DFT results

DFT-LDA gives antiperovskite SnCa₃O (under uniaxial strain of +1.5% in the [111] direction) an energy relative to the unstrained cell of 1.833 meV/atom and a uniaxial stress, positive in tension of 1.970 GPa.
r²SCAN gives TiSnAg₂Te₄ (#42) a theoretical smallest direct gap of 0.569 eV.